{"compound": "Fe4CoNi2", "space_group": "Fmm2", "method": "PBEsol+DMFT", "theoretical band gap [eV]": 0.00}
{"compound": "Zn8S3Se4Te", "space_group": "P3m1", "system": "Ga substituting for Zn (site 2 of 8), 1 in 24", "method": "PET-OMAD-S (machine-learned potential)", "substitution energy [eV]": 0.81}
{"compound": "Cs3H2F", "space_group": "P-3m1", "system": "neutral Cs vacancy (next to 6 H), supercell of 24 atoms", "method": "DFT (LDA)", "theoretical widest gap near the Fermi level [eV]": 2.602, "theoretical gap between filled and empty levels [eV]": 0.000}
{"compound": "InGa4BP6", "space_group": "P3m1", "system": "Sn substituting for P (site 5 of 6), 1 in 24", "method": "DFT (r2SCAN)", "lattice constant a [Å]": 3.822, "lattice constant c [Å]": 19.00, "mean distance from the doped site to its 4 nearest neighbours [Å]": 2.536, "change in volume per atom [%]": 1.599}
{"compound": "UCu2Ge2", "space_group": "I4/mmm", "system": "(100) facet, slab thickness = 4.0 Å", "method": "PBEsol+SOC", "theoretical band gap [eV]": 0.00, "lab value": "bulk UCu2Ge2 (ThCr2Si2 type, I4/mmm): band gap 0 eV (a metal, no gap)"}
{"compound": "CuMnSeTe", "space_group": "Cm", "system": "neutral Mn vacancy, supercell of 32 atoms", "method": "DFT-PBEsol", "density of states within about 0.4 eV of the Fermi level [states/eV per atom]": 0.606, "spin polarisation near the Fermi level [%]": 8.89, "net spin moment of the cell [μB]": 3.752, "largest spin moment on one atom [μB]": 3.956}
{"compound": "InNbO4", "space_group": "P2/c", "system": "Lu substituting for Nb, 1 in 4", "method": "AM05", "remark": "doubtful: it includes the strain energy of another functional's geometry", "substitution energy [eV]": 3.05}
{"compound": "Ba2V3O9", "space_group": "P21", "method": "PBEsol+SOC", "largest spin moment on one atom [μB]": 0.915, "largest orbital moment on one atom, in size [μB]": 0.038}
{"compound": "D022 NbPd3", "space_group": "I4/mmm", "system": "Pt-on-Pd substitution (site 1 of 2), 1 of 27 replaced", "method": "DFT (r2SCAN)", "lattice constant a [Å]": 3.899, "lattice constant c [Å]": 8.041, "mean distance from the doped site to its 12 nearest neighbours [Å]": 2.788, "change in volume per atom [%]": 0.110}
{"compound": "Fe6CoPtNi4", "space_group": "Cm", "system": "neutral Ni-on-Fe antisite (site 2 of 6), 36-atom cell", "method": "DFT-PBEsol", "density of states within about 0.4 eV of the Fermi level [states/eV per atom]": 0.956, "spin polarisation near the Fermi level [%]": -29.31, "net spin moment of the cell [μB]": 57.72, "largest spin moment on one atom [μB]": 2.717}
{"compound": "BaAs3", "space_group": "P2_1/c", "system": "(010) facet, slab thickness = 11.7 Å", "method": "DFT-PBEsol", "work function [eV]": 3.91}
{"compound": "Y4Hf2ZrO12", "space_group": "P1", "method": "DFT (r2SCAN)", "formation energy [eV per atom]": -3.95}